Simulation summary

compound & space group & system & functional & remark & result & experiment \\
\hline
Al1 In1 N2(110) surface & No. 122 & thickness t = 8.2 Å & DFT-LDA & - & E$_{vac}$ − E$_{CBM}$ 4.53 eV & - \\
NbMnSi & P-62m & - & revTPSS & - & electronic density of states near the Fermi level (within about 0.4 eV) 0.687 states/eV per atom; spin polarisation near the Fermi level 22.55 %; largest local magnetic moment (spin contribution) 0.800 μ_B & - \\
Cr1 H2 In1 O4 & No. 6 & neutral H$_\text{i}$ center, 32-atom cell, chemical potentials of the pure elements & DFT (PBE) & - & defect formation enthalpy ΔH$_{f}$ 1.61 eV & - \\
As1 Ba4 Bi1 O12 Sb2 & No. 139 & - & DFT (PBEsol) & - & formation enthalpy -2.10 eV per atom & - \\
Sb2SeSTe & P2/m & sheet, 3 layers & HSE06@PBE & - & calculated VBM–CBM gap 0.92 eV & - \\
C1 N3 Nb2 Ti2 & No. 65 & neutral V$_\text{Ti}$ center, 32 atoms/cell & DFT (PBEsol) & - & mean outward relaxation of the nearest neighbours around the defect 0.053 Å; max. displacement of host atoms 0.136 Å & - \\
Cu3 Fe1 & No. 123 & - & SevenNet-l3i5 (machine-learned potential) & - & bulk modulus B 186 GPa & - \\
Ba1 F8 Sr3 & No. 221 & neutral V$_\text{F}$ center, 24 atoms/cell & r2SCAN meta-GGA & - & total spin magnetic moment of the cell 1 μ_B; largest local magnetic moment (spin contribution) 0.034 μ_B & - \\
ZrTiSe4 & P2/m & - & rev-vdW-DF2 & - & electronic density of states near the Fermi level (within about 0.4 eV) 0.252 states/eV per atom & - \\
NbMoB4 & P6/mmm & W substituting for Nb, 1 in 4 & vdW-DF-C09 & doubtful: it includes the strain energy of another functional's geometry & energy of substitution 1.98 eV & - \\
Mn1 S1 & No. 166 & P$_\text{S}$ center, 1-in-14 replacement & PBEsol+U & doubtful & total spin magnetic moment of the cell 0.002 μ_B; largest local magnetic moment (spin contribution) 4.406 μ_B & - \\
rock-salt KCl & Fm-3m & (001) surface, 15.6 Å film & PET-OMat-S (machine-learned potential) & - & E$_{surf}$ 0.12 J m-2 & surface energy = 0.11 J/m² (single crystal, (001) face, 298 K, in air, cleavage) \\
Al8 Co1 Cu1 Ru2 & No. 123 & - & r2SCAN meta-GGA & - & cell volume per atom 16.1 Å3/atom & - \\
Ca1 Cl1 F1(11$\bar{2}$0) surface & No. 194 & thickness t = 7.9 Å & DFT (PBE) & - & ionization potential (IP) 7.05 eV & - \\
Hg2 Mg1 S3(11$\bar{2}$0) surface & No. 156 & thickness t = 6.2 Å & r2SCAN meta-GGA & - & E$_{vac}$ − E$_{CBM}$ 4.20 eV & - \\
Hf1 Ir3 & No. 221 & Mn$_\text{Hf}$ center, 1-in-8 replacement & r2SCAN meta-GGA & - & cell length a 3.924 Å; average bond length at the dopant site (12 nearest neighbors) 2.691 Å; relative change in volume per atom -1.376 % & - \\